DFT results

| formula | space group | method | largest lasting moment of a d shell in the paramagnet [μB] | largest instantaneous moment of a d shell [μB] | mass enhancement of the quasiparticles |
|---|---|---|---|---|---|
| AlCo₂Ni | P4/mmm | PBEsol+DMFT | 0.836 | 1.581 | 2.276 |